{"formula": "LaPb", "sg": "I41/amd", "case": "(001) surface, 11.0 Å film", "xc": "HSE12", "work function [eV]": 2.94}
{"formula": "SrMgCu2Ga2", "sg": "C2/m", "case": "In substituting for Mg, 1 in 4", "xc": "r2SCAN+SOC", "D(E) averaged from about 0.4 eV below to about 0.4 eV above EF [states/eV per atom]": 0.358}
{"formula": "SrLa4Ag5", "case": "(110) film, about 8 Å thick, with Au for the outermost Ag", "xc": "r²SCAN", "D(E) averaged from about 0.2 eV below to about 0.2 eV above EF [states/eV per atom]": 0.890}
{"formula": "Cd7 Se5 Te3 Zn1", "sg": "P3m1, no. 156", "case": "neutral antisite tellurium on the selenium sublattice (site 3 of 5), 48-atom cell", "xc": "r²SCAN", "computed largest Eg near the Fermi energy [eV]": 0.589, "computed E_LUMO − E_HOMO [eV]": 0.589}